{"compound": "BaLaI5", "space_group": "C2/c, #15", "method": "GGA-PBEsol", "mean electronic relative permittivity": 5.483, "long-wavelength refractive index (mean over directions)": 2.341}
{"compound": "Cd6SeTe5", "space_group": "R3, #146", "method": "r²SCAN+D3(BJ)", "remark": "doubtful", "mean electronic relative permittivity": 7.219, "long-wavelength refractive index (mean over directions)": 2.687}
{"compound": "KSbTe2", "space_group": "R-3m", "method": "GGA-PBEsol", "remark": "doubtful", "mean electronic relative permittivity": 13.56, "long-wavelength refractive index (mean over directions)": 3.682}
{"compound": "magnesium gallium selenide", "space_group": "P-42m, #111", "method": "GGA-PBEsol", "remark": "doubtful", "mean electronic relative permittivity": 6.976, "long-wavelength refractive index (mean over directions)": 2.641}